{"compound": "α-cristobalite-like CO2", "system": "(100)-oriented surface, thickness t = 6.0 Å", "method": "DFT-PBEsol", "valence band maximum below the vacuum level [eV]": 8.30}
{"compound": "Li4AlTaO6", "space_group": "Amm2", "method": "PBE0@PBE", "calculated lowest direct band-gap energy E_dir [eV]": 6.320}